{"compound": "epsilon-iron monosilicide", "space_group": "P2₁3", "system": "(0 0 1) surface plane, film thickness 8.8 Å", "method": "PBEsol", "mean NN distance [Å]": 2.288, "slab thickness between the outermost nuclei [Å]": 7.375, "minimum nearest-neighbour distance [Å]": 2.267}
{"compound": "Ru₅Rh", "space_group": "C2/m", "system": "(1 0 0) surface plane, film thickness 6.5 Å", "method": "PBEsol", "mean NN distance [Å]": 2.604, "slab thickness between the outermost nuclei [Å]": 4.244, "minimum nearest-neighbour distance [Å]": 2.599}
{"compound": "cesium", "system": "(110) thin film, approximately 8 Å thick, with Ba on the outermost Cs sites", "method": "PBEsol", "mean NN distance [Å]": 4.535, "vertical distance between the top and bottom atoms [Å]": 4.247, "substituent–host NN distance in the slab [Å]": 5.113}
{"compound": "GaAl₅", "space_group": "C2/m", "system": "(1 0 0) surface plane, film thickness 12.1 Å", "method": "PBEsol", "mean NN distance [Å]": 2.795, "slab thickness between the outermost nuclei [Å]": 10.15, "minimum nearest-neighbour distance [Å]": 2.788}
{"compound": "half-Heusler DyNiSb", "system": "(1 1 0) surface plane, film thickness 4.4 Å", "method": "PBEsol", "mean NN distance [Å]": 2.525, "slab thickness between the outermost nuclei [Å]": 2.437, "minimum nearest-neighbour distance [Å]": 2.500}
{"compound": "silicon dioxide", "system": "(010) thin film, approximately 9 Å thick, with S on the outermost O sites", "method": "PBE", "mean NN distance [Å]": 1.629, "vertical distance between the top and bottom atoms [Å]": 8.663, "substituent–host NN distance in the slab [Å]": 1.974}
{"compound": "NaCdSb", "space_group": "Pnma", "system": "(0 1 0) surface plane, film thickness 7.1 Å", "method": "r2SCAN", "mean NN distance [Å]": 2.955, "slab thickness between the outermost nuclei [Å]": 5.229, "minimum nearest-neighbour distance [Å]": 2.818}
{"compound": "2H-molybdenum ditelluride", "system": "2D form, 2 layers thick", "method": "rev-vdW-DF2", "mean NN distance [Å]": 2.737, "vertical distance between the top and bottom atoms [Å]": 10.70, "average spacing between neighboring layers [Å]": 7.066}
{"compound": "HgCd₂S₂Se", "space_group": "P3m1", "system": "(112̄0) surface plane, film thickness 6.4 Å", "method": "PBE", "mean NN distance [Å]": 2.544, "slab thickness between the outermost nuclei [Å]": 4.854, "minimum nearest-neighbour distance [Å]": 2.491}
{"compound": "MnNi₃", "system": "(111) thin film, approximately 8 Å thick, with Co on the outermost Ni sites", "method": "PBEsol", "mean NN distance [Å]": 2.455, "vertical distance between the top and bottom atoms [Å]": 6.270, "substituent–host NN distance in the slab [Å]": 2.451}
{"compound": "Nb₂Mo₃", "space_group": "C2/m", "system": "(1 0 0) surface plane, film thickness 13.1 Å", "method": "PBE", "mean NN distance [Å]": 2.652, "slab thickness between the outermost nuclei [Å]": 11.38, "minimum nearest-neighbour distance [Å]": 2.543}
{"compound": "PtAl", "system": "(110) thin film, approximately 13 Å thick, with Ga on the outermost Al sites", "method": "PBEsol", "mean NN distance [Å]": 2.593, "vertical distance between the top and bottom atoms [Å]": 11.16, "substituent–host NN distance in the slab [Å]": 2.661}